| formula | space group | functional | formation energy [eV/atom] |
|---|---|---|---|
| CuCrV4O12 | C2 | r²SCAN+U | -2.18 |
| CsInGe | P4/nmm | r2SCAN | -0.24 |
| C12H22N2O3S | Pc, No. 7 | r²SCAN+rVV10 | -0.30 |
| RhAu2Zn3 | P4/mmm | r2SCAN | -0.32 |
| Ni2Ag4F9 | C2/c, No. 15 | r²SCAN+U | -1.61 |
| ScCs3As2 | Ibam, No. 72 | r²SCAN+rVV10 | -0.87 |
| Na2Os4O19Se4 | P-1, No. 2 | r2SCAN | -1.10 |
| SnSb4Se7 | P2_1/m, No. 11 | r²SCAN+rVV10 | -0.31 |
| Ni3FeSn2(PO4)6 | R3 | r²SCAN+U | -2.04 |
| Al2Ir3Nb | P4/mmm, No. 123 | r2SCAN | -0.94 |
| ReAcN2H | P4/mmm, No. 123 | r2SCAN | -0.82 |
| ZrNiRhCu | Pmmm | r2SCAN | -0.50 |